Computed values

At the DFT-PBEsol level, As2Fe2Na (space group I4/mmm) shows a formation energy of -0.26 eV/atom.
At the r²SCAN+D4 level, Cl2Se (space group P4_12_12) shows a formation energy of -0.31 eV/atom.
At the DFT-r2SCAN level, CdNaO4V (space group Cmcm) shows a formation energy of -2.20 eV/atom.
At the DFT-r2SCAN level, Nb3Hg (space group Pm-3n) shows a formation energy of 0.10 eV/atom.
At the DFT-r2SCAN level, CuSn4Te5Tl (space group I-4) shows a formation energy of -0.20 eV/atom.
At the r²SCAN+rVV10 level, PbReO4I (space group Pmn21) shows a formation energy of -1.52 eV/atom.
At the DFT-r2SCAN level, OsTa2 (space group I4/mmm) shows a formation energy of -0.35 eV/atom.
At the DFT-r2SCAN level, La3LiO (space group Pm-3m) (no spin) shows a formation energy of -1.16 eV/atom.
According to DFT-r2SCAN, Hg4TaCl6 (space group P-31m) has a formation energy of -0.98 eV/atom.
According to DFT-r2SCAN, CdNa6O4 (space group P6_3mc) has a formation energy of -1.33 eV/atom.
At the DFT-r2SCAN level, MgO4Rb2Ti (space group Cc) shows a formation energy of -2.68 eV/atom.
At the r²SCAN+rVV10 level, AgCuLu2Te4 (space group P-4) shows a formation energy of -0.96 eV/atom.